Computed values

Within HSE, ordered Al0.25In0.25Ga0.5Sb (#6) (remark: doubtful: it includes the strain energy of another functional's geometry) is found to have a mixing energy relative to InGaSb2 and AlGaSb2 in the Pmn21 structure of 2.773 meV per atom.